Simulation summary

When ordered Sc0.5In0.25Ga0.25N in Ima2 (at 7.5 GPa) is calculated with HSE06, the volume is 13.3 Å³/atom.
We ran PET-OMat-S (machine-learned potential) on Sc3PtGaAl2SnGe in Ima2 and found that its formation energy is -0.78 eV/atom.
We ran PBEsol on Tl2PdO2 in Immm and found that its density is 10.88 g/cm³, its mean distance to the nearest neighbour is 2.332 Å, its lattice constant a is 3.109 Å, its lattice constant b is 5.815 Å, its lattice constant c is 9.237 Å and its mean distance from the Tl site to its 17 nearest neighbours is 3.216 Å.
When Hg2Pt2Ga in P4/mbm is calculated with vdW-DF2 (remark: doubtful: it includes the strain energy of another functional's geometry), the formation energy is 0.16 eV/atom.